* Hg6S3SeTe2 (space group P3m1): Stillinger-Weber (force field) elastic constant C44 16.99 GPa